DFT results

| Formula | Space group | System | Functional | Result |
|---|---|---|---|---|
| antiperovskite Mn3SnN | Pm-3m, #221 | (100) face, Mn2N termination above MnSn and, on the other side, MnSn termination above Mn2N | r²SCAN | surface energy averaged over both terminations 1.00 J/m^2; mean tensile surface stress averaged over in-plane directions 2.0 N/m |
| Ba2Si3O8 | P21 | P on Si's site, site 2a at 0.15 0.02 0.39 | DD-RSH-CAM | charge-state transition level (+/-) referenced to the VBM 7.16 eV; charge-state transition level (+/-) under the CBM 1.61 eV |